First-principles data

| Compound | Case | Functional | Remark | Result |
|---|---|---|---|---|
| single He atom on a freestanding 1H-MoTe2 monolayer with one Te vacancy in the top surface | - | HSE06-D3(BJ) on r²SCAN+rVV10 geometries | r2SCAN+rVV10 missed its lab check on the few such cases measured | physisorption energy on the upper side, negative if bound -0.029 eV |
| one HF molecule on free-standing monolayer h-BN with a triangular 16-atom hole (ten B and six N) whose 12 rim atoms are replaced by O | the defect, once relaxed, is different on its two sides, one of which is termed upper | r²SCAN+rVV10 | r2SCAN+rVV10 missed its lab check on the few such cases measured | physisorption energy on the upper side, negative if bound -0.420 eV; adsorption energy (in its physisorption well on the way out below, negative if bound) -0.330 eV; sieving barrier relative to the upper-side physisorption well 0.136 eV |
| clean InAs(001)-β2(2×4) | reaction P2(g) → P2* (adsorption of a growth species), 2.96 nm² simulation cell | r²SCAN+rVV10 | not checked against measurements | adsorption energy E(surface + adsorbate) − E(surface) − E(free adsorbate) -1.11 eV |
| 2×2 In adatom structure of clean InN(0001) | reaction AlCH3(g) → AlCH3* (adsorption of a growth species), 1.30 nm² simulation cell | RPBE//r²SCAN+rVV10 | not checked against measurements; its electronic state is in doubt | adsorption energy E(surface + adsorbate) − E(surface) − E(free adsorbate) -2.42 eV |
| one Ar atom on free-standing monolayer h-BN with a triangular 16-atom hole (ten B and six N) whose 12 rim atoms are replaced by O | the relaxed defect's two sides differ, and one is called the upper | rev-vdW-DF2 on r²SCAN+rVV10 geometries | r2SCAN+rVV10 missed its lab check on the few such cases measured | physisorption energy on the upper side, negative if bound -0.079 eV |
| atomic O adsorbate on the NiSi (010) facet terminated by both Ni and Si | with b < a < c, O loading of 1.7 atoms/nm², in its most stable site | r²SCAN+rVV10 on rescaled rev-vdW-DF2 geometries | the same calculation in rev-vdW-DF2 missed its lab check on pure metals | ΔE_ads for H2O(g) + * → O* + H2(g) (negative if exothermic) -1.27 eV |
| GaP(110) (clean surface) | reaction As4(g) → As4* (adsorption of a growth species), computational cell spanning 1.25 nm^2 | HSE06-D3(BJ)//r²SCAN+rVV10 | not checked against measurements | adsorption energy (negative = exothermic) -1.14 eV |
| atomic B on the Si/Ti-terminated Ti5Si3(0001) surface | 2.1 B atoms/nm², most stable site | rev-vdW-DF2 | this method missed its lab check on pure metals | B chemisorption energy (gas ref. BH3 − 3/2 H2, exothermic negative) -0.41 eV |
| one He atom on suspended single-layer 1H-MoS2 with one upper-face S replaced by O | - | RPBE-D3(0) on r²SCAN+rVV10 geometries | r2SCAN+rVV10 missed its lab check on the few such cases measured | physisorption energy on the upper side, negative if bound -0.033 eV |